Simulation summary

Cd-doped GaAlAs<sub>2</sub> (P-4m2, 6.25% of Ga sites substituted, 6.8×10²⁰ cm⁻³), ordered alloy, periodic array of neutral dopants, at the undoped r2SCAN lattice by DFT (r2SCAN) (remark: the same calculation in HSE06 missed its lab check) -> spin-orbit-induced change in the Drude effective mass of the dopant-free host with the same number of holes in rigid bands 23 %
the reaction cyclo[C(C(CH2)(CH3))CHCHC(CH3)(O)CHCH]* + O* → cyclo[C(C(CH)(CH3))CHCHC(CH3)(O)CHCH]* + OH* on Ru(10-11) by rev-vdW-DF2 (remark: not checked against measurements) -> reaction energy relative to isolated adsorbed species, without coadsorbate interactions 0.36 eV
H_i in a-In-Sn-Zn-O (In:Sn:Zn = 3:1:2), mean over samples by HISS (remark: a learned potential made the glass; not checked against measurements) -> depth of the (+1/-1) level below the conduction band edge with each charge state at its most stable site and only the hydride counted at -1 -0.85 eV
amorphous Ga-Zn mixed oxide with a molar Ga-to-Zn ratio of 1:1, Zn atom (bonded to 4 O; to 6 O without the defect; 3.34 Å from the defect) at interstitial H (charge -1; as a hydroxyl; nearest metals Zn at 2.3 Å, Zn at 2.4 Å, Ga at 2.6 Å, Zn at 2.9 Å and Ga at 2.9 Å) by DFT (r2SCAN) (remark: such values missed their lab check; a learned potential made the glass; metals trap two of the electrons; includes a lasting rearrangement of the glass) -> C_Q(⁶⁷Zn) -14.7 MHz, quadrupolar asymmetry parameter η<sub>Q</sub> 0.86
bare Mo(110), one impact of a neutral 75 eV Ar atom, incident along the normal, on a line that passes 0.87 Å from Mo at the top and 0.84 Å from Mo 2.1 Å below the top, slab at 0 K, at the moment of the greatest force on the projectile by RPBE on r²SCAN geometries (remark: not checked against measurements; one trajectory, not a mean) -> E<sub>pot</sub> relative to the resting slab plus the isolated projectile 34.36 eV
gas-phase reaction Hf(CH3O)(MeCp)2(CH3) + SiH3OSiOSiH3 → Hf(Si(CH3)(OSiH3)2)(CH3O)(MeCp)2, second reactant: a molecular model of a twofold Si, which is a silylene; surface modeled: silica by transition-state theory with Eckart tunneling on r²SCAN-D4//ωB97X-D3(BJ) (remark: not checked against measurements; overstated, as the saddle lies below the reactants) -> log10 of the high-pressure-limit rate constant (cm³ molecule⁻¹ s⁻¹) at 100 °C -16.3, log10 of the high-pressure-limit rate constant (cm³ molecule⁻¹ s⁻¹) at 200 °C -16.4, log10 of the high-pressure-limit rate constant (cm³ molecule⁻¹ s⁻¹) at 300 °C -16.4, log10 of the high-pressure-limit rate constant (cm³ molecule⁻¹ s⁻¹) at 400 °C -16.5
gaseous TeH(OtBu)⁺, doublet, cation of: (tert-butoxo)hydridotellurium by ωB97X-D3(BJ) (remark: the ion is at best metastable) -> r(Te-H) (center to ligand) 1.660 Å, d(Te–O) 1.870 Å, angle between the Te–H and Te–O bonds 90 degrees
a-InGaZnO<sub>4</sub> (low density, 5.24 g/cc), hydroxyl's H at interstitial H (charge -1; with two electrons trapped on metals) by DFT (r2SCAN) (remark: such values missed their lab check, which had only other elements; a learned potential made the glass; some sites may ionize in a larger cell; some sites aren't minima in HSE06; most sites include a lasting rearrangement of the glass; most sites are probably less stable than at charge +1) -> ²H nuclear quadrupole coupling constant C_Q (mean absolute value, 34 sites) 0.266 MHz, minimum magnitude of the ²H quadrupolar coupling constant C_Q over 34 sites 0.168 MHz, magnitude of the ²H NQCC C_Q, highest of 34 sites 0.317 MHz, 1σ width of the distribution of ²H quadrupolar coupling (C_Q) magnitudes over 34 sites 0.041 MHz
wurtzite GaN [P6<sub>3</sub>mc, no. 186], Ca–Sn complex (CaGa–SnGa), charge +1, spin 1/2, about C1 symmetry, nucleus: Sn with 4 N at 2.00 to 2.05 Å, part of the defect, 4.9 Å from the atom with the most spin by r²SCAN on HSE06 geometries -> Voronoi spin population of the atom 0.000 electrons
a single Mg adatom at a close-packed step of Au(100) by transition-state theory on PBEsol with r²SCAN+rVV10's prefactor (remark: the same calculation in r2SCAN+rVV10 missed its lab check on barriers; the prefactor is assumed, and may be tenfold off) -> Γ<sub>ex</sub> per path for step descent at 25 °C 1.5e+06 s⁻¹, Γ<sub>ex</sub> per path for step descent at 100 °C 3.1e+07 s⁻¹, Γ<sub>ex</sub> per path for step descent at 250 °C 1e+09 s⁻¹, Γ<sub>ex</sub> per path for step descent at 400 °C 7.1e+09 s⁻¹
cubic RuTi [Pm-3m, no. 221], bound Cl–vacancy pair, with the vacancy on the Ti site,, Cl next to 8 Ru and 5 Ti by DFT (r2SCAN) -> lowest of the three local vibrational mode energies of Cl (host atoms fixed) 20 meV, ħω_2 of Cl in the frozen host (ω<sub>1</sub> ≤ ω<sub>2</sub> ≤ ω<sub>3</sub>) 22 meV, ħω_max of the three Cl modes (fixed host) 22 meV
reaction [Zn(C<sub>2</sub>H<sub>3</sub>O<sub>2</sub>)<sub>2</sub>(H<sub>2</sub>O)<sub>4</sub>] + C<sub>2</sub>H<sub>3</sub>O<sub>2</sub>⁻ ⇌ [Zn(C<sub>2</sub>H<sub>3</sub>O<sub>2</sub>)<sub>3</sub>(H<sub>2</sub>O)<sub>3</sub>]⁻ + H<sub>2</sub>O in aqueous solution, ligand, in any protonation state: acetate by r²SCAN-D4/SMD//B3LYP-D4 with 12 explicit outer waters (remark: the same calculation in ωB97M-V/SMD missed its lab check; the method's mean absolute error on like measurements is 2.9 log units) -> log10 K<sub>assoc</sub> at T = 25 °C -0.5